First-principles data

formula	symmetry	case	theory	local spin population from Voronoi analysis [electrons]
β-gallium sesquioxide	C2/m, no. 12	C_O–Si_Ga pair, charge 0, spin 1/2, on the Ga site with 4 O at a mean 1.84 Å and the O site with 3 Ga at a mean 1.87 Å, about C1 symmetry, nucleus: Si with 3 O at 1.67 to 1.68 Å and 1 C at 1.77 Å, part of the defect, 1.77 Å from the atom with the most spin	PBEsol on HSE06 geometries	0.031